Task: estimate the HSE06 result for a slab cut parallel to the (110) plane of ordered Ta2W0.5Mo0.5 (thickness ≈ 9 Å, Fe substituted for the outermost W).
Answer: work function φ 4.6 eV

Task: estimate the r2SCAN result for Ba2NH (R3m).
Answer: theoretical widest DOS gap near the Fermi level EF 1.704 eV and theoretical ε(lowest unoccupied) − ε(highest occupied) 1.704 eV

Task: estimate the r2SCAN+SOC result for tetragonal Mg4Au3Ga (P4/mmm, No. 123).
Answer: mean density of states in a window of roughly ±0.2 eV centred on EF 0.279 states/eV per atom

Task: estimate the PET-OMat-S+D3(BJ) (machine-learned potential) result for rhombohedral SiSbSe3 (R-3, No. 148).
Answer: single-crystal elastic constant C44 10.81 GPa and Poisson's ratio νH in the Hill approximation 0.299

Task: estimate the r2SCAN+rVV10 result for gold on the tin site (Au_Sn) in rhombohedral SnSb2Te4 (R-3m, No. 166) (1 out of 4).
Answer: ΔE_sub 1.0 eV

Task: estimate the r2SCAN result for Nb4MoSi3 (C2/c).
Answer: a-axis lattice constant 11.16 angstrom, b-axis length 9.963 angstrom and lattice parameter c 5.031 angstrom

Q: What does PBEsol give for a neutral Cu vacancy (next to 4 Al, 6 Cu and 2 Ti) in TiCu2Al (P2/m) (36-atom cell)?
A: The mean density of states in a window of roughly ±0.4 eV centred on EF is 0.781 states/eV per atom.

Q: What does r2SCAN+SOC give for magnesium on the gallium site (Mg_Ga) in Nb2GaC MAX phase (P63/mmc, No. 194) (1 out of 8)?
A: The mean density of states in a window of roughly ±0.4 eV centred on EF is 0.384 states/eV per atom.

Task: estimate the SOGGA result for aluminum on the silicon site (Al_Si) (next to 4 Si) in orthorhombic GeSi2 (Pmna, No. 53) (1 out of 16) (remark: doubtful: the k-points may have missed a band edge, or a crossing of bands).
Answer: theoretical widest DOS gap near the Fermi level EF 0.279 eV

Q: What does r2SCAN+rVV10 give for a (110)-oriented tetragonal Sc5PdNi4 surface (P4/mmm, No. 123) (6.7 Å thick layer) (remark: doubtful)?
A: The mean density of states in a window of roughly ±0.2 eV centred on EF is 0.699 states/eV per atom.

Task: estimate the r2SCAN result for oxygen on the phosphorus site (O_P) in tetragonal BaPdCu5P2 (P4/mmm, No. 123) (1 out of 8).
Answer: a-axis lattice constant 4.000 angstrom, lattice parameter c 9.016 angstrom, ⟨d⟩ from the doped site to its 5 NNs 2.391 angstrom and ΔV_atom/V_atom -3.206 %

Task: estimate the HSE06 result for a (110)-oriented tetragonal Pb4SSe2Te surface (P4/mmm, No. 123) (12.3 Å thick layer).
Answer: nearest-neighbor distance averaged over all atoms 2.866 angstrom, extent of the slab's atomic coordinates along the surface normal 9.901 angstrom and minimum interatomic distance 2.682 angstrom

Q: What does HSEsol+SOC give for an isolated sheet of rhombohedral ordered Hf0.75Ti0.25S2 (R-3m, No. 166) (2L)?
A: The theoretical smallest direct gap is 1.335 eV.

Task: estimate the AM05 result for Sn substituting for In in Pd2InO4 (C2/c) (1 in 4) (remark: doubtful: it includes the strain energy of another functional's geometry).
Answer: ΔE_sub -0.9 eV

Task: estimate the HSE12 result for a (110) film of Zr2MnRh (about 11 Å thick) (remark: doubtful).
Answer: work function φ 4.0 eV

Q: What does PET-MAD-S 1.6 (machine-learned potential) give for a (110)-oriented tetragonal Zr5Zn surface (P4/mmm, No. 123) (8.9 Å thick layer)?
A: The surface energy σ is 1.7 J/m2.